Computed values

With r2SCAN+U, we obtain for GaMoO<sub>3</sub> [#194] a ΔH<sub>f</sub> of -2.1 eV per atom.
Calculations on Co<sub>3</sub>H [#194] (double counting: fixed, kelvin: 600) with PBEsol+DMFT at 600 K with a fixed double counting, paramagnetic yield a gap in the paramagnetic DMFT spectral function of 0.0 eV, a DMFT quasiparticle mass enhancement m*/m<sub>b</sub> of 2.10, a DMFT Sommerfeld coefficient C<sub>el</sub>/T per formula unit of 55.8 mJ/(mol K²), a max. long-lived local moment m<sub>z</sub> (DMFT, PM phase) of 0.80 μB and a largest instantaneous local magnetic moment along one axis from DMFT of 1.65 μB.
Calculations on Y2Sc2ZrP3 [P212121] with r2SCAN+rVV10 yield a net spin moment of 0.0 μB per atom.
Calculations on the (10-11) surface of Na2Ti3Cl8 [R-3m] with r2SCAN yield a surface energy γ of 0.3 J m⁻².